Calculations on NiPt3Si8 (space group Pm-3m) (+2.4% biaxial strain in the (110) plane) with SCAN+rVV10 (remark: doubtful) yield a refractive index n (λ = 589 nm) of 3.506 and a k at 589 nm of 1.858. Calculations on CoPdAs (space group P4/nmm, #129) with DFT-r2SCAN (remark: doubtful: two programs disagree under PBEsol) yield a refractive index n (λ = 589 nm) of 3.218. Calculations on BeCu₂GeS₄ (space group Ama2, #40) with DFT-HSE06 (remark: doubtful: two programs disagree under PBEsol) yield a refractive index n (λ = 589 nm) of 2.740. Calculations on K₂SnSeTe (space group P2₁/m, #11) with MS2 yield a refractive index n (λ = 589 nm) of 2.439, a k at 589 nm of 0.434, a refractive index n (λ = 193 nm) of 1.258 and a k at 193 nm of 1.323. With DFT-PBEsol, we obtain for Ta₃W₂Mo₃ (space group Pmmm, #47) (+2% biaxial strain in the (001) plane) (remark: doubtful: two programs disagree under PBEsol) a refractive index n (λ = 589 nm) of 3.114, a k at 589 nm of 3.032 and a k at 193 nm of 2.870. Calculations on V4Mo3Ru (space group P4/mmm) with DFT-r2SCAN (remark: doubtful: two programs disagree under PBEsol) yield a refractive index n (λ = 589 nm) of 3.774, a k at 589 nm of 4.114 and a k at 193 nm of 2.901. Calculations on Au₆Al (space group R-3, #148) (at 15 GPa) with DFT-PBEsol (remark: doubtful) yield a refractive index n (λ = 589 nm) of 0.854. Calculations on Sr₂SnPtO₆ (space group Fm-3m, #225) with DFT-r2SCAN (remark: doubtful: two programs disagree under PBEsol) yield a refractive index n (λ = 589 nm) of 2.426.